DFT results

| Compound | Symmetry | System | Method | Remark | Result |
|---|---|---|---|---|---|
| VNbO5 | Pnma, #62 | - | GW (G0W0 from r²SCAN) | - | calculated largest eigenvalue gap in the neighborhood of the Fermi level 3.458 eV; calculated gap between the highest occupied and lowest unoccupied levels 3.458 eV |
| Ta2NbVO10 | P-4m2 | - | r2SCAN | doubtful | directional harmonic mean hole mass ⟨1/mh*⟩⁻¹ 1.713 mₑ |
| Hf3TiC2N2 | P4/mmm | neutral C vacancy (next to 6 Hf), 32-atom cell, from the pure elements | HSE06 | doubtful: it includes the strain energy of another functional's geometry | ΔEf 2.02 eV |
| CdZn2BeSeTe3 | Cm, #8 | - | HSE06 | - | arithmetic mean of the Voigt and Reuss shear moduli 23.66 GPa; Young's modulus (Voigt–Reuss–Hill average) 61.22 GPa; mixing energy relative to BeZn3SeTe3 and BeCd3SeTe3 in the Cm structure 10.94 meV atom⁻¹; Hill-averaged Poisson ratio 0.294; polycrystalline P-wave velocity 3.857 km/s; isotropic aggregate VS 2.084 km/s |
| Au2Nb3 | - | (110)-cut slab, approx. thickness 10 Å, V instead of the outermost Nb | HSE06 | - | DOS near EF (about ±0.2 eV) 0.523 states/eV per atom |
| ordered In0.125Ga0.875Sb | Fmm2, #42 | - | PBEsol | - | arithmetic mean of the Voigt and Reuss shear moduli 28.60 GPa; Young's modulus (Voigt–Reuss–Hill average) 72.02 GPa; Hill-averaged Poisson ratio 0.259; Vickers hardness HV from an empirical formula 4.319 GPa |
| BiSnIn (100) | I4mm, #107 | 7.2 Å thin film | r2SCAN | doubtful | work function φ 3.88 eV |
| SnAg2La (11-20) | P63/mmc, #194 | 11.9 Å thin film | PBEsol | - | DOS near EF (about ±0.2 eV) 0.661 states/eV per atom |